Ti3Zn2O8 (R-3m, no. 166), (0001) surface, 14.1 Å thin film | RPBE | VBM depth below vacuum: 6.32 eV
CaBiS2F (P4/nmm), sheet, 1 layer | PBE+D3 | VBM depth below vacuum: 4.93 eV
MgSiP2 (Pna2_1, no. 33), (010) surface, 12.1 Å thin film | GGA-PBEsol | VBM depth below vacuum: 5.62 eV
Ga2SeS (P3m1, no. 156), two-dimensional crystal, 3-layer | PBE+D3(BJ) (remark: doubtful) | VBM depth below vacuum: 5.90 eV